Calculated properties

| Formula | Symmetry | Functional | Result |
|---|---|---|---|
| RbMn4AsSe3 | Cm | r2SCAN+rVV10 | mean atomic volume 25.2 A^3/atom |
| Na2PdTe | P6_3/mmc | PBE | magnetic moment 0.00 μB per atom |
| KTl3Br4 | Pm-3m | r2SCAN+rVV10 | mean atomic volume 35.7 A^3/atom |
| KCuCl2 | C2/m | r2SCAN+rVV10 | lowest zone-center optical phonon frequency 74 cm⁻¹; highest zone-centre vibrational frequency including the LO shift 400 cm⁻¹ |
| KMnS2 | I-4m2 | r2SCAN | formation energy per atom -1.06 eV/atom |
| α-dibasic lead sulfate | - | r2SCAN+rVV10 | magnetic moment 0.00 μB per atom |
| Ni2Fe2O5 | C2/m | r2SCAN+U | formation energy per atom -1.46 eV/atom |
| Li3Ni2RuO6 | C2/m | r2SCAN+U | mean atomic volume 8.8 A^3/atom |